[MACE-MPA-0 (machine-learned potential)] ordered Mg0.5Zn0.5O (P3m1), neutral Mg vacancy defect (Vac_Mg) (site 3 of 3), supercell size: 48 atoms, reference: pure elements: formation energy = 6.7 eV
[PBEsol+D3(BJ)] Ga3AlAsSb3 (R3m), neutral As vacancy defect (Vac_As), supercell size: 32 atoms, reference: pure elements (remark: doubtful: it includes the strain energy of another functional's geometry): formation energy = 3.2 eV
[DFT (PBE)] ScBAs2 (Cm), neutral As vacancy defect (Vac_As) (site 3 of 6), supercell size: 36 atoms, reference: pure elements: formation energy = 3.4 eV
[rev-vdW-DF2] Zn3SSe2 (P3m1), neutral Cu interstitial, 24-atom cell, from the pure elements (remark: doubtful: it includes the strain energy of another functional's geometry): formation energy = 2.4 eV
[DFT (PBE)] IrCu intermetallic (R-3m), neutral B interstitial defect (B_i), 32-atom host supercell, Cu-rich regime (remark: doubtful: it includes the strain energy of another functional's geometry): formation energy = 0.3 eV
[DFT (PBE)] Sn2Ge5Si5 (P1), neutral Si-on-Sn antisite (site 2 of 2), 36-atom cell, from the pure elements (remark: doubtful: it includes the strain energy of another functional's geometry): formation energy = -0.6 eV
[PW91] CsSr2AsCl2 (P-6m2), neutral Sr antisite on the Cs site (Sr_Cs), supercell size: 24 atoms, reference: pure elements (remark: doubtful: it includes the strain energy of another functional's geometry): formation energy = 1.2 eV
[WC] rock-salt PbTe (Fm-3m), neutral Pb vacancy, 32-atom cell, Te-rich (remark: doubtful: it includes the strain energy of another functional's geometry): formation energy = 1.4 eV
[PBE+D3(BJ)] ordered GaP0.5Sb0.5 (P3m1), neutral Ga antisite on the P site (Ga_P), supercell size: 36 atoms, reference: pure elements (remark: doubtful: it includes the strain energy of another functional's geometry): formation energy = 1.2 eV
[PBE+D3(BJ)] titanium molybdenum sulfide TiMoS4 (P-6m2), neutral S vacancy defect (Vac_S) (next to 3 Mo), supercell size: 24 atoms, reference: pure elements: formation energy = 3.5 eV
[DFT (PBEsol)] InGa2N3 (P3m1), neutral In interstitial, 36-atom cell, from the pure elements: formation energy = 6.6 eV
[PET-MAD-S 1.6 (machine-learned potential)] TaNb2N3 (P-6m2), neutral Ta vacancy, 24-atom cell, from the pure elements: formation energy = 3.2 eV